TiNbMoAl (P4mm, no. 99), (110)-oriented surface, thickness t = 4.6 Å / PBEsol / electronic DOS in a window of about ±0.2 eV centered on the Fermi energy 1.324 states/eV per atom
SmTl (Pm-3m, no. 221), (110)-oriented surface, thickness t = 13.7 Å / PBEsol / average distance from each atom to its closest neighbor 3.325 Å / film thickness (nucleus to nucleus) 10.96 Å / minimum interatomic distance 3.306 Å
IrCo2Al, (110) film, t ≈ 7 Å, outermost Al atoms replaced with Cu / PBEsol / total magnetic moment per atom 0.37 μB per atom
Co4GaSe8 (F-43m, no. 216), (001)-oriented surface, thickness t = 15.0 Å / r2SCAN / E_surf 0.31 J m⁻²
Y2Cu2Ga (Cmmm, no. 65), (110)-oriented surface, thickness t = 11.6 Å / optPBE-vdW / work function Φ 3.27 eV
Al6C3N2 (R-3m, no. 166), Bi-on-Al substitution (next to 3 C), 1 out of 18 / LDA (remark: doubtful: it includes the strain energy of another functional's geometry) / ΔE_sub 6.59 eV
nickel monoboride (C2/c, no. 15), neutral B-on-Ni antisite, 32-atom supercell, B-rich conditions / r2SCAN / defect formation energy 1.62 eV
Ta2W3C5 (P-6m2, no. 187) / PET-MAD-S 1.6 (machine-learned potential) / ΔHf -0.27 eV/atom
PtAg (R-3m), (10-11) surface, 9.6 Å film / HSEsol / theoretical bandgap energy 0.00 eV
K3H2F (I4/mmm, no. 139), neutral H vacancy, 30-atom supercell, referenced to the pure elements / AM05 (remark: doubtful: it includes the strain energy of another functional's geometry) / defect formation energy 1.32 eV
Ce2S3O (Pn-3m) / r2SCAN / ΔHf -2.15 eV/atom
LuScNi2Ga4 (Amm2) / HISS / mean atomic volume 15.7 Å³/atom
BaPtCu (P-6m2, no. 187), neutral B at an interstitial site, 24-atom supercell, referenced to the pure elements / PBEsol / defect formation energy 1.22 eV
BaSi4O9 (P-6c2), Ir substituting for Si (4-fold site), 1 in 8 / r2SCAN / ΔE_sub 8.96 eV
SrNiTeO6 (P312) / r2SCAN / hole eff. mass (directional harmonic avg.) 3.227 m_0
SrCuCo2F8 (Cmmm, no. 65), (100)-oriented surface, thickness t = 10.2 Å / HSE06 / E_vac − E_VBM 7.40 eV
NiBiF5 (C2/c, no. 15), Sn-on-Bi substitution, 1 out of 4 / PBEsol (remark: not the ground state; doubtful) / theoretical maximum bandgap in the neighbourhood of the Fermi energy 0.566 eV
Cs2NaMnH6 (P-3m1, no. 164), neutral Mn vacancy, 60-atom supercell / r2SCAN / theoretical maximum bandgap in the neighbourhood of the Fermi energy 1.433 eV / theoretical energy gap between occupied and unoccupied states 0.000 eV
MnRhNiGa (F-43m, no. 216), (110)-oriented surface, thickness t = 6.2 Å / r2SCAN / average distance from each atom to its closest neighbor 2.498 Å / film thickness (nucleus to nucleus) 4.416 Å / minimum interatomic distance 2.408 Å
CaPtPdGa2 (P4/nmm, no. 129) / PET-OMAD-S (machine-learned potential) / mean atomic volume 18.4 Å³/atom
RuInI6 (C2, no. 5), sheet, number of layers: 1 / rev-vdW-DF2 / maximum spin magnetic moment on a single atom 0.696 Bohr magnetons
Sr11Ca (P4/mmm, no. 123), neutral Sr self-interstitial, 24-atom supercell, Sr-rich conditions / SCAN+rVV10 (remark: doubtful: it includes the strain energy of another functional's geometry) / defect formation energy 2.03 eV
D022 TaAl3 (I4/mmm), Mn substituting for Ta, 11.1% Mn / r2SCAN / a 3.835 Å / c-axis length 8.460 Å / average distance from the dopant site to its 12 nearest neighbors 2.779 Å / atomic volume change ΔΩ/Ω0 -0.579 %
Ni2In3 (P-3m1, no. 164), Ir-on-In substitution (6-fold site), 1 out of 18 / r²SCAN+SOC / electronic DOS in a window of about ±0.4 eV centered on the Fermi energy 0.459 states/eV per atom
Ta2Ir2Au (P4/mbm, no. 127) / r²SCAN+SOC / ΔHf -0.47 eV/atom
LaIr2PdAl4 (R-3m) / PET-OMAD-S (machine-learned potential) / G_VRH 59.22 GPa / Young's modulus (Voigt–Reuss–Hill average) 151.8 GPa / C11 241.3 GPa / C12 93.83 GPa / C13 66.20 GPa / C33 148.7 GPa
Mg4PtSn (R-3m, no. 166) / mBEEF (remark: doubtful: it includes the strain energy of another functional's geometry) / ΔHf -0.40 eV/atom
Nb2Co3Al (P63/mmc, no. 194), (10-10)-oriented surface, thickness t = 4.2 Å / HSEsol / theoretical bandgap energy 0.00 eV
Sr2SnI6 (R-3m), In substituting for Sn, 1 in 4 / HSE06+D3(BJ) / ΔE_sub 0.41 eV
NiAlGe (F-43m), Co substituting for Ni, 1 in 8 / PET-OMat-S (machine-learned potential) / ΔE_sub 0.31 eV
CaAu5Ga2 (Immm, no. 71) / r²SCAN+SOC / theoretical bandgap energy 0.00 eV
LaPd5Al2 (I4/mmm, no. 139) / HSE06 / theoretical bandgap energy 0.00 eV